With PBEsol+D3(BJ), we obtain for K4SnS4 in P-43m (-1.5% biaxial strain in the (001) plane) an average volume per atom of 27.3 Å³ per atom. Calculations on a 2D sheet of WTiSe3Te (+1.5% biaxial strain in its plane) with DFT (PBE) (remark: doubtful) yield a WF of 5.49 eV. With DFT (PBEsol), we obtain for ZrTa2Nb3N6 in Cm (-1.5% uniaxial strain along [001]) a cell length a of 12.20 Å, a unit cell dimension b of 2.996 Å, a cell parameter along the c axis of 7.444 Å, a mass per unit volume of 10.70 g cm⁻³, an average nearest-neighbor distance of 2.169 Å and a min. Nb–1NN distance of 2.173 Å. With DFT (PBEsol), we obtain for ordered Zr0.5Ti0.5Ge in Pmma a longest Ge–X distance (X = first-shell neighbor) of 3.085 Å. With DFT (PBE), we obtain for EuZn2PAs in P3m1 (+2.4% shear strain between [11-20] and [1-100]) a magnetization M of 1.39 Bohr magnetons per atom. Calculations on CaSnTi2O6 in P4/mmm with DFT (PBE) yield a bulk modulus of 174 GPa. Calculations on hcp Hf in P63/mmc with LDA+SOC (remark: doubtful) yield a mean Fermi velocity ⟨v_F⟩ of 3.228 10⁵ m/s. Calculations on ordered Ni2Ge0.75Si0.25 in Imm2 (at 12 GPa) with DFT (PBE) yield an electronic DOS in a window of about ±0.4 eV centered on the Fermi energy of 0.499 states/eV per atom. Calculations on NbCo2Pt in P4/mmm (+2% uniaxial strain along [110], other dimensions held) with PET-OMat-S (machine-learned potential) yield a strain energy of 6.382 meV atom⁻¹ and a stress along the uniaxial loading direction (positive for tension) of 7.350 GPa. Calculations on ThCo2Ge2 in P4/nmm (spins ferromagnetic) with DFT-LDA yield a theoretical E_g of 0.00 eV. With LAK, we obtain for Si3Sb4 in Fd-3m (remark: doubtful) an electronic DOS in a window of about ±0.4 eV centered on the Fermi energy of 0.538 states/eV per atom. Calculations on Si4GeC3 in Cm with r2SCAN meta-GGA yield an electronic DOS in a window of about ±0.2 eV centered on the Fermi energy of 0.121 states/eV per atom.